Within r2SCAN meta-GGA, YNi4Pt (space group Cmmm) is found to have a Drude plasma energy ħΩ_p of 4.33 eV, a root mean square (RMS) electron velocity on the Fermi surface of 3.81 ×10⁵ m/s, a product of resistivity and mean free path of 11.4 ×10⁻¹⁶ Ω m², a minimum plasma frequency of 4.16 eV, a max. plasma freq. of 4.63 eV and a figure of merit ρλ along the optimal transport axis of 9.49 ×10⁻¹⁶ Ω m².